{"compound": "SrAgSi", "space_group": "No. 194", "method": "r2SCAN meta-GGA", "intrinsic resistivity at 300 K [μΩ·cm]": 30.2}
{"compound": "Hf₂BSe MAX phase", "system": "constrained to the Hf₂CSe lattice", "method": "DFT (PBEsol)", "intrinsic resistivity at 300 K [μΩ·cm]": 24.5}
{"compound": "Ir₅Cu", "space_group": "No. 123", "method": "r2SCAN meta-GGA", "intrinsic resistivity at 300 K [μΩ·cm]": 8.6}
{"compound": "Sc2P", "space_group": "P4/nmm", "system": "on the lattice of Sc2As", "method": "r2SCAN meta-GGA", "intrinsic resistivity at 300 K [μΩ·cm]": 53.8}
{"compound": "CaZnGe", "space_group": "No. 129", "system": "constrained to the CaZnSn lattice", "method": "r2SCAN meta-GGA", "remark": "doubtful", "intrinsic resistivity at 300 K [μΩ·cm]": 82.7}
{"compound": "WZrSi2", "space_group": "P21/m", "system": "on the lattice of WTiSi2", "method": "r2SCAN meta-GGA", "intrinsic resistivity at 300 K [μΩ·cm]": 60.2}
{"compound": "Ta", "space_group": "Im-3m", "system": "+2.25% shear strain between [110] and [001]", "method": "r2SCAN meta-GGA", "intrinsic resistivity at 300 K [μΩ·cm]": 14.5, "experiment": "unstrained Ta (bcc, Im-3m): resistivity = 12.5 μΩ cm (298 K)"}
{"compound": "TiCu4Al", "space_group": "F-43m", "method": "r2SCAN meta-GGA", "intrinsic resistivity at 300 K [μΩ·cm]": 47.2}